formula, symmetry, measured, theory, result
Ti2BO, Pmmm, -, r²SCAN, maximum magnetic moment on an individual atom 0.32 Bohr magnetons; magnetic polarization J 0.00 T; unsigned degree of spin polarisation at E_F 0.00 %; energy change from FM to the most stable non-FM ordering -6 meV per magnetic atom
TiO₂, "Cmcm, No. 63", "TiO2 (rutile, P42/mnm): shear modulus = 115 GPa; TiO2 (tetragonal): Young's modulus = 287 GPa (293 K, polycrystal average from single-crystal data)", r²SCAN, shear modulus 68 GPa; Young modulus 183 GPa